{"compound": "Hf-Mn-Ga compound HfMnGa", "space_group": "I4mm", "method": "DFT (PBEsol)", "formation energy [eV per atom]": -0.24}
{"compound": "Ag2SbAlTe4", "space_group": "I-4", "method": "r2SCAN meta-GGA", "formation energy [eV per atom]": -0.18}